r²SCAN+rVV10//rev-vdW-DF2 run on reaction Mo(PhEt)2(g) + 32 N2O(g) → Mo(s) + 16 CO2(g) + 10 H2(g) + 32 N2(g), PhEt: ethylbenzene (remark: this method missed its lab check, putting depositions too far uphill) finished: electronic energy change of the reaction, ΔE = -74.01 eV, free energy change of the reaction at 200 °C, 1 bar of each gas = -94.02 eV, free energy change of the reaction at 300 °C, 1 bar of each gas = -97.52 eV, free energy change of the reaction at 400 °C, 1 bar of each gas = -101.11 eV
optB88-vdW//rev-vdW-DF2 run on the reaction Ru(C6H6)(tmm)(g) + 10 HCOOH(g) → Ru(s) + 20 CO(g) + 16 H2(g), tmm: trimethylenemethane (remark: this method missed its lab check, putting depositions too far uphill) finished: electronic energy change of the reaction, ΔE = 21.37 eV, free energy change of the reaction at 200 °C, 1 bar of each gas = 0.59 eV, free energy change of the reaction at 300 °C, 1 bar of each gas = -2.87 eV, free energy change of the reaction at 400 °C, 1 bar of each gas = -6.36 eV